Simulation summary

Calculations on a v_In^{0} center in L21 ZrAu2In (32-atom cell, from the pure elements) with PBEsol yield an E_f of 0.87 eV.

Calculations on Ru substituting for In (site 1 of 5) in In5AlP4Sb2 (space group P1) (1 in 20) with HSE06 yield a theoretical largest eigenvalue gap in the neighborhood of the Fermi level of 0.657 eV and a theoretical gap between the highest occupied and lowest unoccupied levels of 0.000 eV.

With r2SCAN, we obtain for a Cu_Ir center (site 1 of 2) in NbWIr3Co3 (space group Amm2, orthorhombic) (1 in 12) a density of states within about 0.4 eV of the Fermi energy of 0.524 states/eV per atom, a spin polarization near E_F of -9.01 %, a total spin moment per cell of 10.9 μ_B and a maximum site-projected spin moment of 1.462 μ_B.

Calculations on a Zr_Hf^{0} center (5-fold site) in a sheet of Hf4ZrS8Te2 (30-atom cell) with LDA yield an ionization energy of 5.36 eV.

Calculations on the (001) face of GdP5 (space group P21/m, monoclinic) (5.2 Å film) with PBEsol (remark: doubtful: the cells may differ in a second way, such as a distortion that only some of them made, so their differences needn't come from the stated change) yield a surface energy of 0.98 J m-2.

With SCAN, we obtain for Li12Ta3BiO16 (space group R3m, rhombohedral) (remark: doubtful) a harmonic average of the effective mass of holes over crystal directions of 2.744 m_e.

Calculations on the (110) face of NbPtSi (space group Pnma, orthorhombic) (8.2 Å film) with PBEsol yield a surface energy of 2.49 J m-2.

With SCAN+rVV10, we obtain for a neutral S-on-Te antisite (site 2 of 5) in WMo3S3Te5 (space group Pm) (24-atom cell, from the pure elements) (remark: doubtful: it includes the strain energy of another functional's geometry) an E_f of -0.91 eV.

Calculations on a S_Br center (next to 3 Mn) in MnFeBr4 (space group R-3m, rhombohedral) (1 in 16) with r2SCAN (remark: doubtful: the cells may be in different spin or electronic states, so their differences needn't come from the stated change) yield a density of states within about 0.4 eV of the Fermi energy of 0.400 states/eV per atom and a spin polarization near E_F of -26.62 %.

Calculations on the (100) surface of Sc4Ru3Fe (space group I4/mmm) (8.9 Å film) with HSE06 yield a vacuum work function of 3.87 eV.

With r2SCAN, we obtain for the (100) surface of BaNi2Ga2 (space group I4/mmm) (6.2 Å film) a density of states within about 0.2 eV of the Fermi energy of 0.670 states/eV per atom.

With BEEF-vdW, we obtain for a B_C center (site 2 of 3) in Ti3VAl2C2 (space group P-3m1, trigonal) (25% B) a density of states within about 0.4 eV of the Fermi energy of 0.479 states/eV per atom.

Calculations on WMoS3Se (space group P2/m, monoclinic) with rVV10 (remark: doubtful) yield an average electron effective mass of 0.63 m_e.

With PBEsol, we obtain for a v_W^{0} center (site 4 of 4) in TaW4MoN6 (space group P3m1, trigonal) (48-atom cell, from the pure elements) an E_f of 1.37 eV.

With MACE-MPA-0 (machine-learned potential), we obtain for Ti8N3O2 (space group C2/m, monoclinic) a lowest zone-center optical phonon frequency (negative if imaginary) of 137.8 cm^-1.

With r2SCAN, we obtain for a Sn_Pt center in B20 PtAl (space group P213, cubic) (1 in 16) a unit cell dimension a of 4.920 Å, an average distance from the dopant site to its 7 nearest neighbors of 2.826 Å and a ΔV/V (per-atom volumes) of 2.600 %.

With PBEsol, we obtain for the (010) surface of NiWO4 (space group P21/c) (7.0 Å film) a magnetic moment per atom of 0.33 μB/atom.

With LDA, we obtain for a Mn_Sb^{0} center in inverse Heusler Mn2CoSb (32-atom cell) a density of states within about 0.4 eV of the Fermi energy of 0.886 states/eV per atom, a spin polarization near E_F of 42.15 % and a maximum site-projected spin moment of 3.312 μ_B.

With r2SCAN, we obtain for a neutral H interstitial in La4As2SbBi (space group P2/m) (32-atom cell, from the pure elements) an E_f of 0.59 eV.

Calculations on the (001) face of InHBr (space group C2/m, monoclinic) (4.5 Å film) with HSE03 yield a theoretical E_g (direct) of 3.522 eV.

With r2SCAN, we obtain for a v_Al^{0} center (next to 2 Al and 8 Mg) in BaMg9Al3 (space group P-1, triclinic) (26-atom cell) a mean outward displacement of first-shell atoms from the defect site of -0.011 Å and a largest displacement of a host atom of 0.101 Å.

Calculations on K3InBr4 (space group I4/mmm, tetragonal) with MACE-MPA-0 (machine-learned potential) yield an E_form of -1.62 eV per atom.

Calculations on a Li_Zn center in Ir3CuZn4 (space group I4/mmm, tetragonal) (6.25% Li) with r2SCAN yield a unit cell dimension a of 4.217 Å, a unit-cell parameter c of 11.91 Å, an average distance from the dopant site to its 8 nearest neighbors of 2.565 Å and a ΔV/V (per-atom volumes) of -0.566 %.

With HSE06, we obtain for a Sn_Nb center (site 1 of 2) in Nb2WMo4 (space group R3m, rhombohedral) (1 in 8) a substitution energy of 1.00 eV.